Simulation summary

1. tetragonal Ni$_9$Ge$_4$B$_2$ (I$\bar{4}$2m, tetragonal): r2SCAN formation energy -0.28 eV/atom
2. orthorhombic NiPb$_3$ (Pnma, orthorhombic): r2SCAN formation energy 0.05 eV/atom